Calculated properties

crystal	system	theory	remark	result
α-cristobalite-type SiO2(101) with a surface NH2 concentration of 4.9 × 10¹⁸ m⁻²	C atom (in CHO; bonded to H and O, and to N of the surface) of reacted CO (turned into CH2NO (with NH2 from the slab, on Si)), adsorbed at a surface density of 0.61 × 10¹⁴ per cm²	r²SCAN ΔSCF on r²SCAN+rVV10 geometries	not checked against measurements; one of several forms of this termination; the surface is metastable, as it has a lower form; other products may be lower	C 1s CLS in the initial-state approximation, relative to C bonded to O in isolated CO molecules -0.95 eV
monoclinic Ga2O3	Ca_{Ga}-In_{Ga} complex, charge 0, spin 1/2, on the Ga site with 6 O at a mean 2.00 Å and the Ga site with 6 O at a mean 2.00 Å, about C1 symmetry, nucleus: Ga with 6 O at 1.94 to 2.08 Å, 4.39 Å from the atom with the most spin	PBEsol on HSE06 geometries	-	CQ(⁶⁹Ga) 11.2 MHz; net unpaired spin inside the atomic Voronoi polyhedron 0.000 electrons
amorphous InGaZnO4	O atom (bonded to 1 In, 1 Ga and 2 Zn; 3.10 Å from the defect) at an O vacancy holding one H (charge -1; as H on metal; the missing O was bonded to 2 In, 1 Ga and 1 Zn; nearest metals In at 1.8 Å, Zn at 1.9 Å, Ga at 2.3 Å, In at 2.6 Å and Zn at 3.0 Å)	LAK on r²SCAN geometries	such values missed their lab check; a learned potential made the glass; it may ionize in a larger cell; metals trap two of the electrons, and in HSE06 such forms are almost never as stable as charge +1; the sign means little, as η is near 1	¹⁷O quadrupole coupling constant (C_Q) -2.08 MHz
β-Si3N4(0001) with 6.0 NH2 and 6.0 NH per nm²	etch step (*N)2(*NH)SiCl + HF(g) + H2O(g) → (*N)2SiClF···*NH2 + H2O(g) (HF adding across the Si-N back bond (to *NH), with H2O as the proton's relay), 1.50 nm² cell	r²SCAN+rVV10	this method missed its lab check on barriers	reaction barrier measured from the adsorbed initial state 1.73 eV; ΔETS vs. isolated reactants 0.25 eV; reverse activation energy from an intermediate 1.06 eV
reaction Ta(NH3)Cp(CO)3* → Ta(NH3)Cp(CO)2* + CO* on N-terminated ε-TaN(10-11)	-	harmonic transition-state theory on optB88-vdW//rev-vdW-DF2	the same calculation in rev-vdW-DF2 missed its lab check on barriers; the barrier may be too low, as DFT didn't follow the whole path	log₁₀ of the forward rate constant kf (s⁻¹) at 200 °C 8.3; log₁₀ of the forward rate constant kf (s⁻¹) at 300 °C 9.0; log₁₀ of the forward rate constant kf (s⁻¹) at 400 °C 9.5
gas-phase dissociative electron attachment e⁻ + MgCp(SMe) → MgCp + SMe⁻	-	CCSD(T)//ωB97X-D3(BJ)	not checked against measurements	thermochemical onset at 0 K 1.48 eV
a single Mn adatom on Cu(110) under 1.5% of biaxial compression	-	r²SCAN+rVV10	not checked against measurements	adatom migration barrier for hopping in the most favourable direction 0.149 eV; hopping barrier in the direction with the second-lowest diffusion barrier 1.029 eV; Ea (exchange mechanism, adatom with surface atom) 0.220 eV
gallium zinc oxide (amorphous, 1 Ga per 1 Zn)	O atom (neighbours Ga at 1.90 Å (which has 4 O), Zn at 1.99 Å (4 O), Zn at 2.00 Å (4 O), Zn at 2.04 Å (3 O); 3.24 Å from the defect) at an O vacancy with one H 2.5 Å away (charge 0; as H on metal; the missing O was bonded to 1 Ga and 2 Zn; the metals nearest to the vacant site are Ga at 1.6 Å, Zn at 1.7 Å, Zn at 2.3 Å, Ga at 3.2 Å and Ga at 3.4 Å)	DFT-r2SCAN	a learned potential made the glass; this form is never the stable one in HSE06	s-orbital spin population in the atom's PAW sphere 0.003 electrons; p contribution to the atom's net spin in its projector augmented-wave (PAW) sphere 0.041 electrons
surface dissociation step Hf(NH)Br3* + * → Hf(NH)Br2* + Br* on Hf/N-terminated HfN(100)	-	harmonic transition-state theory on rev-vdW-DF2	this method missed its lab check on barriers	log₁₀ of the forward rate constant kf (s⁻¹) at 200 °C 5.3; log₁₀ of the forward rate constant kf (s⁻¹) at 300 °C 6.6; log₁₀ of the forward rate constant kf (s⁻¹) at 400 °C 7.5; log10 of the backward rate constant in site⁻¹ s⁻¹ at 300 °C and unit coverages 11.2
interstitial oxygen impurity just beneath the (111) face of iridium	weakest-bound of 9 O_ads per cell (15.5 nm⁻²) taken to its lowest-energy O_sub site ≤ 2.15 Å deep, the rest remaining O_ads	rev-vdW-DF2	metastable, as a structure with a displaced host atom lies lower	magnitude of the largest host-atom displacement from all O in the simulation cell 0.50 Å; elastic energy stored in the cell's host lattice by all its oxygen atoms 2.65 eV
clean m-HfO2(-111)	I atom (in I3Ti; bonded to Ti) of reacted TiI4 (split into I3Ti (on Hf and O) and I (on Hf)), adsorbed at a surface density of 0.76 × 10¹⁴ per cm²	r²SCAN ΔSCF on r²SCAN+rVV10 geometries	its lab check passed, but had no case like this; other products may be lower	I 3d5/2 core ionization energy (relative to the vacuum level of the surface with no adsorbate, calibrated using one experimental peak) 624.13 eV
a single Ti adatom on Mo(110) under 1.5% of biaxial tension	-	r²SCAN+rVV10	-	dTS(ad–Mo), shortest, lowest-barrier hop 2.46 Å; height above the topmost atom of the clean surface at the saddle point of the lowest-barrier hop 1.95 Å; Bader charge at the transition state of the lowest-barrier hop 0.75 e; adatom spin moment magnitude (Hirshfeld) at the lowest-barrier hopping saddle point 1.17 μB